Computed values

gaseous SiEtF3, name: ethyltrifluorosilane
functional: B2GP-PLYP-D3(BJ)//ωB97X-D3(BJ)
remark: the ion is at best metastable; a dipole-bound anion wouldn't show in this basis
adiabatic EA: -0.99 eV

gaseous SnH3(NHtBu), name: (tert-butylamido)trihydridotin
functional: PBE0-D3(BJ)//ωB97X-D3(BJ)
remark: not checked against measurements; the ion is at best metastable
adiabatic EA: -0.20 eV
first VDE of the corresponding monoanion: 1.15 eV

gaseous Nb(O)Me, name: methyloxoniobium
functional: CCSD(T)//ωB97X-D3(BJ)
remark: not checked against measurements; a ground state's spin is unsure
adiabatic EA: 1.03 eV
first VDE of the corresponding monoanion: 1.15 eV

gaseous AlH2(thf), name: dihydrido(tetrahydrofuran)aluminium
functional: ωB97M-V//ωB97X-D3(BJ)
remark: not checked against measurements
adiabatic electron affinity for forming the anion as weakly bound fragments: 0.51 eV

gaseous Ni(OMe), name: methoxonickel
functional: r²SCAN-D4//ωB97X-D3(BJ)
remark: not checked against measurements; a ground state's spin is unsure
adiabatic EA: 1.19 eV

gaseous Hf(OMe)3(NHMe2), name: (dimethylamine)trimethoxohafnium
functional: ωB97M-V//ωB97X-D3(BJ)
remark: not checked against measurements; the ion is at best metastable
adiabatic EA: -0.06 eV

gaseous RhBr4, name: rhodium tetrabromide
functional: r²SCAN-D4//ωB97X-D3(BJ)
remark: not checked against measurements; a ground state's spin is unsure
adiabatic EA: 4.21 eV
first VDE of the corresponding monoanion: 4.33 eV

gaseous CF2Cl2, name: dichlorodifluoromethane
functional: B2GP-PLYP-D3(BJ)//ωB97X-D3(BJ)
remark: not checked against measurements
adiabatic electron affinity EA_ad (pronounced bond stretching in the anion): 0.70 eV
VDE (pronounced bond lengthening in the anion): 3.01 eV